Computed values

LDA run on K2AsHF6 (space group P1, no. 1), neutral F vacancy (V_F) (site 2 of 6), 30-atom cell finished: net spin moment of the cell = 1 μB, largest spin moment on one atom = 0.746 μB
GGA-PBEsol run on zinc aluminate spinel (space group Fd-3m, no. 227), P atom occupying a Zn lattice site (P_Zn), 1 in 8 finished: net spin moment of the cell = 1 μB, largest spin moment on one atom = 0.299 μB
GGA-PBEsol run on In6AlP6Sb (space group R3m), neutral Al-on-P antisite (site 5 of 6), 42-atom cell (remark: doubtful: it relaxed to a cell whose proportions differ from the given one's by over 8%) finished: net spin moment of the cell = 1.111 μB, largest spin moment on one atom = 0.166 μB
HSE06 run on stannite HgCu2SiTe4 (space group I-42m, no. 121), Ir atom occupying a Cu lattice site (Ir_Cu), 1 in 8 (remark: doubtful) finished: net spin moment of the cell = 0.251 μB, largest spin moment on one atom = 0.169 μB
HSE03 run on InNiCoSb (space group Pmma, no. 51), neutral B in an interstitial position (B_i), 32-atom cell (remark: doubtful) finished: net spin moment of the cell = 10.95 μB
r²SCAN run on RhAgCaH6 (space group F-43m, no. 216), Mn atom occupying a Rh lattice site (Mn_Rh), 1 in 4 finished: net spin moment of the cell = 2 μB
TASK run on Cd4Mg3S4Se3 (space group P1, no. 1), Bi atom occupying a S lattice site (Bi_S) (next to 1 Cd and 3 Mg), 1 in 8 finished: net spin moment of the cell = 0.992 μB, largest spin moment on one atom = 0.389 μB
LDA run on IrMgNaH6 (space group F-43m, no. 216), neutral Na-on-Mg antisite defect (Na_Mg), 36-atom cell finished: net spin moment of the cell = 0.999 μB, largest spin moment on one atom = 0.091 μB